DFT results

formula & symmetry & method & heat of formation [eV/atom] & experiment \\
\hline
MoO(PO4) & Cc & r2SCAN+U & -2.25 & - \\
potassium niobium selenide K2Nb3Se6 & R32 & DFT (r2SCAN) & -1.21 & - \\
La3Ni2Si2N3 & I4/mmm & DFT-PBEsol & -1.22 & - \\
calcium copper arsenide CaCuAs & P63/mmc & DFT (r2SCAN) & -0.95 & - \\
NaBi & P4/mmm & r2SCAN+rVV10 & -0.39 & formation enthalpy -15.6 kcal/mol (298 K) \\
copper gallium telluride CuGa5Te8 & P-42m & DFT (r2SCAN) & -0.38 & - \\
HfTi2Al4 intermetallic & I4/mmm & DFT (r2SCAN) & -0.43 & - \\
barium lutetium oxide Ba3Lu4O9 & R3 & hybrid DFT (HSE06) & -3.28 & - \\
Sc3SbTe2 & R-3m & DFT (r2SCAN) & -1.29 & - \\
Ca5Ge3H & I4/mcm & DFT (r2SCAN) & -0.74 & - \\
yttrium scandate & Pnma & DFT (r2SCAN) & -3.85 & - \\
magnesium palladium antimonide MgPd6Sb & P4/mmm & DFT (r2SCAN) & -0.45 & - \\
ordered Mg0.8Zn0.2Se & P3m1 & r2SCAN+rVV10 & -1.32 & - \\
scandium iron arsenide Sc6FeAs2 & P-62m & DFT (r2SCAN) & -0.74 & - \\
CrB-type YGe & - & r2SCAN+rVV10 & -1.01 & - \\
scandium iron silicide Sc2FeSi2 & C2/m & r2SCAN+rVV10 & -0.74 & - \\
titanium phosphide Ti3P & Cmcm & DFT (r2SCAN) & -0.90 & - \\
ZrNbGa & I4/mmm & r2SCAN+rVV10 & -0.52 & - \\
CaMgGeO4 & Pnma & DFT (r2SCAN) & -2.69 & - \\
ThPtGa3 & I4mm & DFT (r2SCAN) & -0.86 & - \\
ZnGeTeO6 & P312 & DFT (r2SCAN) & -1.45 & - \\
lithium bismuth sulfide LiBi3S5 & C2/m & r2SCAN+rVV10 & -0.64 & - \\
niobium selenide Nb3Se4 & P63/m & DFT-PBEsol & -0.94 & - \\
Ca2NBr & R-3m & DFT (r2SCAN) & -1.64 & - \\